Simulation summary

Rb2LiSbF6 (space group Fm-3m); r2SCAN meta-GGA; me* 2.10 mₑ
Rb2SnO2S (space group Cmcm); r2SCAN meta-GGA; me* 0.40 mₑ
Ba5Er2Al2ZrO13 (space group P63/mmc); r2SCAN meta-GGA; me* 1.00 mₑ
nickel neptunium oxide NiNp3O10 (space group P-1); r2SCAN meta-GGA; me* 12.00 mₑ